DFT results

Mn-doped Ru(10-11) (one substitutional dopant, site 4.4 Å below the surface) / RPBE on rescaled rev-vdW-DF2 geometries (remark: the same calculation in rev-vdW-DF2 missed its lab check on pure metals) / substitutional formation energy referenced to a free Mn atom and solid Ru: -3.21 eV
Pd_Ta in TaSi2(10-12) (Si-terminated, site depth 1.2 Å) / rev-vdW-DF2 (remark: this method missed its lab check on pure metals) / ΔE_sub (Pd from Pd(s), Ta to Ta(s)): 0.43 eV / ΔE_seg (this site minus the equivalent site at 4.2 Å depth): -1.39 eV
stepped Mo(321) with one Mo atom at a depth of 4.0 Å replaced by Zr / BEEF-vdW on rescaled rev-vdW-DF2 geometries (remark: the same calculation in rev-vdW-DF2 missed its lab check on pure metals) / ΔE_sub (Zr from Zr(s), Mo to Mo(s)): -0.19 eV
single Ir-for-Si substitution in the terminating Ni/Si plane of NiSi(010), shortest axis b, longest axis c / rev-vdW-DF2 (remark: this method missed its lab check on pure metals; a host atom moved far off its site) / ΔE_sub (Ir from Ir(s), Si to Si(s)): 1.49 eV / ΔE_seg (this site minus the equivalent site at 5.0 Å depth): -0.88 eV
Mo_Ni in NiAl(100) (Al-terminated, site depth 4.3 Å) / BEEF-vdW on rescaled rev-vdW-DF2 geometries (remark: the same calculation in rev-vdW-DF2 missed its lab check on pure metals; the clean slab may be magnetic) / Mo-on-Ni substitutional formation energy E_form with chemical potentials from the elemental solids (Ni ferromagnetic): 1.83 eV
Rh_Co in CoAl(110) (Al/Co-terminated, site depth 2.1 Å) / rev-vdW-DF2 (remark: this method missed its lab check on pure metals) / Rh-on-Co substitutional formation energy E_form with chemical potentials from the elemental solids (Co ferromagnetic): -0.82 eV / ΔE_seg (this site minus the equivalent site at 4.1 Å depth): -0.05 eV
stepped Rh(211) with one Rh atom at a depth of 2.2 Å replaced by Zr / RPBE on rescaled rev-vdW-DF2 geometries (remark: the same calculation in rev-vdW-DF2 missed its lab check on pure metals) / ΔE_sub (Zr from Zr(s), Rh to Rh(s)): -2.48 eV / ΔE_seg (this site minus the equivalent site at 4.5 Å depth): -0.55 eV
Pd_W in a-Ni55W45, averaged over the different sites / r2SCAN meta-GGA (remark: not checked against measurements; a learned potential made the glass; only 1 site gave a value) / substitutional energy with respect to bulk palladium and bulk tungsten: 0.35 eV
Sb in place of one Si atom in the top plane of the Si/Ti-terminated Ti5Si3(0001) surface / BEEF-vdW on rescaled rev-vdW-DF2 geometries (remark: the same calculation in rev-vdW-DF2 missed its lab check on pure metals) / E_subst for Sb replacing Si, with μ(Sb) = E(SbH3, gas) − (3/2)E(H2, gas) and μ(Si) = E(solid Si) per atom: -1.87 eV / ΔE_seg (this site minus the equivalent site at 5.1 Å depth): -1.67 eV
H substituting for one Si atom at a depth of 3.4 Å in Si/Ti-terminated TiSi(210), axes b < c < a, H sits at the side of the vacancy, whose formation is included / rev-vdW-DF2 (remark: this method missed its lab check on pure metals) / substitutional energy of H in place of Si (H from ½ H2 gas, Si to bulk Si): 1.79 eV / ΔE_seg (this site minus the equivalent site at 5.0 Å depth): -0.05 eV
Mg_Ru in a-Ru50Zr50, averaged over the different sites / r2SCAN meta-GGA (remark: not checked against measurements; a learned potential made the glass) / substitutional energy with respect to bulk magnesium and bulk ruthenium: 0.90 eV
substitutional Al on the Ta site 0.9 Å below the N-terminated ε-TaN(10-11) surface / rev-vdW-DF2 (remark: this method missed its lab check on pure metals) / ΔE_sub (Al from Al(s), Ta to Ta(s)): 0.81 eV / ΔE_seg (this site minus the equivalent site at 3.3 Å depth): -0.82 eV